Calculated properties

Si, As_Si-S_Si, defect charge 0, Cs symmetry, near-C3v geometry | HSE06 at r2SCAN's lattice | mean S–Si distance over 3 neighbors of the defect S atom in a 64-site cell with one k-point: 2.290 Å
dissociation of gaseous Hf(GeH3)Cl3 into HfCl3 and GeH3 | CCSD(T)//ωB97X-D3(BJ) (remark: not checked against measurements) | bond cleavage energy at 0 K: 2.66 eV
an extra Mo atom in amorphous SiO2 of low density, mean over cells' lowest sites | PBEsol on r2SCAN geometries (remark: not checked against measurements; the glass is a bond-switching model) | (2+/+) thermodynamic transition level above the valence band edge: 2.30 eV | (+/0) thermodynamic transition level above the valence band edge: 2.87 eV
interstitial O in amorphous In-Ga oxide (In:Ga = 1:2), mean over sites | DD-PBE0 + transition-state theory with r2SCAN prefactors (remark: a learned potential made the glass; not checked against measurements; it may sooner change its charge at most sites; a lower hop is often missed) | log10 of the lowest-barrier hop rate per second, charge 0, O-O bond passing to another pair of O, at 100 °C: -8.0 | log10 of the lowest-barrier hop rate per second, charge 0, O-O bond passing to another pair of O, at 250 °C: -1.9 | log10 of the lowest-barrier hop rate per second, charge 0, O-O bond passing to another pair of O, at 400 °C: 1.5
one sulfur atom introduced into the amorphous Ta36Si14N50 structure, mean of the supercells, without zero-point correction | PBEsol on rescaled r2SCAN geometries (remark: not checked against measurements; a cell of the glass isn't fully settled; the settled glass's own saddles weren't calculated, which makes the barrier unsure; leaves out a cell with no converged saddle; for H in metallic glasses such barriers are mostly above the measured ones; a learned potential made the glass) | activation energy of permeability (per atom, from triplet-state S2 gas): 1.79 eV
fluorinated monoclinic HfO2(-111), with 18.3 F per nm², reaction Hf(NMe3)2* + 4 F* → Hf vacancy + HfF4(NMe3)2(g) at a top Hf atom (originally bonded to 6 F; already out on the surface, 6.3 Å from its lattice site), in a rebuilt form of the surface, 1.31 nm² cell | ωB97M-V//r2SCAN+rVV10 (remark: not checked against measurements; includes a rearrangement of the surface; the surface has many rebuilt forms, and lower ones may exist; the surface is metastable, as it has a lower form) | ΔE_des of the etch product: 3.67 eV
(001) silicon with HfO2 over an interlayer of SiO2, Si atom (bonded to 1 O at 1.65 Å and 3 Si at 2.37 to 2.49 Å; 1.3 Å from the defect's centre; 0.4 Å into the Si from the Si/SiO2 interface at the channel's upper face) at an O vacancy (charge 0; 0.1 Å into the amorphous SiO2 from the Si/SiO2 interface at the channel's upper face) in a stack | r2SCAN ΔSCF on HSE06 geometries (remark: atoms' shifts narrowly missed their lab check; one small model of the interface; the frozen core made Si's shifts 12% too large in test molecules) | Si 2p chemical shift relative to the same atom in the absence of the defect: -0.64 eV
isolated Sc atom on free-standing monolayer h-BN with a four-atom hole (one N and its 3 neighbours) passivated by one H on each of its 6 rim atoms | rev-vdW-DF2 on r2SCAN+rVV10 geometries (remark: not checked against measurements; a lower state that displaces an atom of the sheet isn't counted) | permeation barrier across the sheet, referenced to the lowest-energy site: 0.75 eV
amorphous indium-gallium oxide (1:5 In:Ga), O atom (bonded to 1 In and 2 Ga; 3.72 Å from the defect) at interstitial H (charge -1; as a hydroxyl; nearest metals Ga at 2.5 Å, Ga at 2.6 Å, Ga at 2.8 Å, Ga at 3.0 Å and Ga at 3.2 Å) | LAK on r2SCAN geometries (remark: such values missed their lab check; a learned potential made the glass; metals trap two of the electrons, and in HSE06 such forms are almost never as stable as charge +1; includes a lasting rearrangement of the glass) | ¹⁷O QCC (C_Q): 5.34 MHz
gas-phase formation of Mo(PH2)Cl4 and HCl from MoCl5 and PH3 by protonolysis | ωB97M-V//ωB97X-D3(BJ) | Eckart tunneling coefficient of the highest-lying transition state at 100 °C: 1.8 | Eckart tunneling coefficient of the highest-lying transition state at 200 °C: 1.4 | Eckart tunneling coefficient of the highest-lying transition state at 300 °C: 1.3 | Eckart tunneling coefficient of the highest-lying transition state at 400 °C: 1.2
hydroxylated (101) face of α-cristobalite SiO2 with 4.9 OH nm⁻² present as single silanols, band of the Ru-C stretch of CH2 bonded to C and Ru (mixed with the skeletal bend at C bonded to three C and Ru; 2 modes per cell) at the reacting site after the step O-H* + Ru(EtCp)(dmpd) → O-Ru(dmpd)* + EtCpH (dmpd = 2,4-dimethylpentadienyl), 1.6 nm² per periodic cell | DFT (PBEsol) (remark: not checked against measurements; the product may have lower forms; rough, from few k-points) | absolute IR intensity A per cell (E ∥ surface, both directions summed): 3.5 km/mol
amorphous Si3N4 at surface coverages of 4.3 nm⁻² for NH2 and 4.3 nm⁻² for NH, band of the Hf-N stretch of N bonded to two C and Hf (mixed with the torsion of CH3 bonded to N; one mode per cell) at the reacting site after the step N-H* + Hf(NMe2)4 → N-Hf(NMe2)3* + HNMe2, 1.2 nm² per periodic cell | DFT (PBEsol) (remark: such values missed their lab check in r2SCAN+rVV10; one small patch, and a learned potential made the glass; the product may have lower forms; less sure, as it couples to atoms that were held) | harmonic vibrational frequency: 286 1/cm
ZrSi2 [Cmcm], free-standing 1.32 nm diameter [001] nanowire, 30 atoms/cell, cell formula Zr10Si20 | r2SCAN meta-GGA | N(E_F): 0.253 states/(eV atom)
alpha-quartz GeO2, Al_Ge defect, charge +1, spin 1, about C2 symmetry, nucleus: Ge with 4 O at 1.71 to 1.86 Å, 1.86 Å from the atom with the most spin, mean of 2 alike | r2SCAN on HSE06 geometries (remark: the isotropic part lacks core polarization) | ⁷³Ge isotropic HF parameter a: 6.01 MHz | ⁷³Ge anisotropic hf coupling A_aniso (A∥ = A_iso + 2A_aniso): 0.19 MHz
C_Si–H complex near the interface between SiO2 and the polar faces of 4H-SiC, 1.4 Å into the 4H-SiC from its (000-1) carbon-face interface with SiO2 (interface 2) | HSE06 hybrid DFT (remark: one site in one model; a metastable level; includes a wider rearrangement of the stack; its depth differs with its charge; this method missed its lab check) | defect level (+3/+2) above E_V of 4H-SiC: 1.14 eV
the reaction AlH(CH3)2* → Al(CH3)2* + H* on Al-terminated Al3Ti(110) precovered with 6.4 I per nm², 1.4 nm² cell | harmonic transition-state theory on optB88-vdW//rev-vdW-DF2 (remark: the same calculation in rev-vdW-DF2 missed its lab check on clean surfaces' barriers; the surface itself rearranges; the layer rearranges into a lower form than its reference; an adsorbed state may be short-lived; the layer has a lower arrangement that the search missed; the barrier may be far too high, as the path may not begin at the reactant's lowest pose; counts from the reactant's rearranged layer; the top may be too high, as its layer is in a higher form than the reactant's) | log10 of the forward rate constant in s⁻¹ at 200 °C: 8.0 | log10 of the forward rate constant in s⁻¹ at 300 °C: 8.8 | log10 of the forward rate constant in s⁻¹ at 400 °C: 9.3